DFT results

According to DFT (r2SCAN), an O atom (bonded to 1 In, 1 Ga and 1 Zn; 3.40 Å from the defect) at an O vacancy holding one H (charge -1; as H on metal; the missing O was bonded to 2 In, 1 Ga and 1 Zn; nearest metals Zn at 1.6 Å, In at 2.0 Å, In at 2.7 Å, Ga at 3.3 Å and Zn at 3.4 Å) in InGaZnO4 in a low-density amorphous state at 5.53 g/cm³ (remark: such values missed their lab check; a learned potential made the glass; metals trap two of the electrons, and in HSE06 such forms are almost never as stable as charge +1; includes a lasting rearrangement of the glass) has a C_Q (e²qQ/h) of ¹⁷O of -2.91 MHz and an EFG tensor asymmetry of 0.48.